CoNiW2P4 [P-3m1], at 4.5 GPa | DFT-LDA | volume 12.6 Å³/atom